DFT results

HSE03 gives CrRh2Sn in I4/mmm a V/N of 15 A^3/atom.

LC-ωPBE predicts that Sc2O2Se in P-3m1 (under uniaxial strain of -1% in the [0001] direction) has a V/N of 14 A^3/atom.

PBEsol predicts that ZnGa2SnN4 in I-42m has a V/N of 12 A^3/atom.

r2SCAN+SOC predicts that ordered AgGa1.5Al1.5 in R32 has a V/N of 17 A^3/atom.